First-principles data

When rock salt scandium phosphide (space group Fm-3m) is calculated with DFT-LDA, the VRH Poisson's ratio is 0.241, the polycrystalline longitudinal sound velocity is 7.530 km/s, the isotropic aggregate VS is 4.398 km/s and the ΘD (elastic) is 557.5 K.
Measurements on SbSeBr (Pnma) find a density of 5.57 g/cm³ (298 K, X-ray). When SbSeBr (antimony selenobromide) (space group P63mc) is calculated with rev-vdW-DF2, the crystal density is 5.157 g/cm3, the mean NN distance is 2.876 Å, the unit-cell parameter a is 4.041 Å, the lattice parameter c is 12.78 Å and the average Br-site bond length (3 nearest neighbors) is 3.032 Å.
When TiVP (space group P-62m) is calculated with MACE-MPA-0 (machine-learned potential), the lowest optical-branch frequency at the BZ center (negative for an imaginary mode) is 184.3 cm^-1.
When Ta5Fe (space group P4/mmm) is calculated with TM, the net magnetic moment μ is 0.08 μB per atom.
We ran DFT (r2SCAN) on Ti4AuCu (space group P4/mmm) (using the Ti4NiCu cell parameters) and found that its density of states within about 0.2 eV of the Fermi energy is 0.515 states/eV per atom, its isotropically averaged Drude plasma energy is 3.132 eV, its in-plane Drude plasma frequency is 3.500 eV, its c-axis unscreened plasma energy is 2.220 eV, its product of resistivity and electron mean free path, averaged over directions is 18.18 10⁻¹⁶ Ω m² and its basal-plane ρλ is 14.87 10⁻¹⁶ Ω m².
We ran DFT (r2SCAN) on α-tin monosulfide (space group Pnma) (+3% isotropic strain within the (001) plane) and found that its E_strained − E_unstrained is 4.797 meV atom⁻¹ and its mean in-plane stress σ∥ (positive = tensile) is 0.974 GPa.
We ran SevenNet-l3i5 (machine-learned potential) on AgAl4 (space group R-3m) and found that its heat of formation is -0.02 eV/atom.
When SrNiF6 (space group R-3m) (-4.5% isotropic strain within the (11-20) plane) is calculated with DFT (r2SCAN), the out-of-plane strain ε⊥ for the (11-20) orientation is 4.407 %.
We ran PBEsol+DMFT on Ca4Ni (space group Pm-3m) and found that its calculated energy band gap is 0.00 eV.
We ran DFT (r2SCAN) on NiNbP2 (space group P63/mmc) (on the lattice of NiMoP2) and found that its mean NN distance is 2.318 Å and its average Nb-site bond length (8 nearest neighbors) is 2.575 Å.
When Cu2AlInSe4 (space group I-4) is calculated with DFT (r2SCAN), the atomic volume is 23.1 Å3/atom.
We ran mTASK on AgSn2Bi3 (space group Cc) and found that its density of states within about 0.4 eV of the Fermi energy is 0.130 states/eV per atom.
When HfMoS4 (space group Pm) is calculated with optB88-vdW (remark: without LO-TO splitting), the top zone-centre optical mode is 381 cm^-1.
When HgZn3S3Se (space group P3m1) is calculated with DFT (PBEsol), the ΘD (elastic) is 263.4 K.
We ran PBEsol+D3(BJ)+SOC on InGaAl2P2Sb2 (space group P2) (remark: doubtful: the gap is so narrow that the bands may be inverted) and found that its hole effective mass mh* harmonically averaged over directions is 0.191 m₀.
We ran PET-MAD-S 1.6+D3(BJ) (machine-learned potential) on KBeP (space group P-6m2) and found that its B0 is 50 GPa.
We ran DFT-LDA on HfZrPtS6 (space group P3m1) (remark: doubtful: the gap is so narrow that the bands may be inverted) and found that its conduction-band effective mass is 0.50 m₀.
We ran OFR2 on InGa4AsP4 (space group R3m) and found that its conduction-band effective mass is 0.10 m₀.
When SrV2PdSe8 (space group P-3) is calculated with DFT (r2SCAN) (remark: doubtful), the mean clamped-ion dielectric constant is 18.08 and the orientationally averaged refractive index in the long-wavelength limit is 4.252.
When ZrPtPdZn (space group I-4m2) is calculated with DFT (r2SCAN), the calculated energy band gap is 0.00 eV.
We ran SCAN+rVV10 on Bi3SbSe6 (space group Pm) and found that its hole effective mass mh* harmonically averaged over directions is 0.200 m₀ and its mixing energy relative to Bi2Se3 and Sb2Se3 in the R-3m structure is 1.079 meV atom⁻¹.
When Si3C2Ge (space group I-4m2) (+3% biaxial strain in the (100) plane) is calculated with DFT (PBEsol), the calculated energy band gap is 0.00 eV.
We ran hybrid DFT (HSE06) on Zn5S2Se2Te (space group Imm2) and found that its calculated energy band gap is 2.11 eV.
We ran DFT (PBEsol) on Ti2Cu3 (space group C2/m) and found that its lowest optical-branch frequency at the BZ center (negative for an imaginary mode) is 132.6 cm^-1.